## GeC3 (P-4m2)
rev-vdW-DF2 results
elastic constant C33: 590.5 GPa
elastic constant C44: 252.1 GPa
Poisson's ratio (Hill average): 0.149
Vickers hardness (empirical estimate): 34.26 GPa
longitudinal speed of sound in a polycrystal: 10.33 km/s
transverse speed of sound in a polycrystal: 6.634 km/s

## Na2ClBr (R-3m)
PBEsol results
elastic constant C33: 37.15 GPa
elastic constant C44: 17.22 GPa
Poisson's ratio (Hill average): 0.263
longitudinal speed of sound in a polycrystal: 3.888 km/s
transverse speed of sound in a polycrystal: 2.206 km/s
elastic Debye temperature: 252.6 K